{"formula": "OH-terminated α-cristobalite SiO2(101) with 4.9 single Si-OH groups per nm²", "case": "band of the bend of CH bonded to two C and Ru (mixed with the C-C stretch of CH bonded to two C and Ru; the highest in wavenumber of 3 such; 2 modes per cell) at the reacting site before the step O-Ru(EtCp)* + N2H4 → O-Ru(NHNH2)* + EtCpH (earlier: Ru(EtCp)(dmpd) binds at O-H and loses dmpd as Hdmpd; dmpd = 2,4-dimethylpentadienyl), 1.6 nm² surface cell", "xc": "r²SCAN+rVV10", "remark": "not checked against measurements", "IR intensity per cell with the field normal to the surface [km/mol]": 1.2}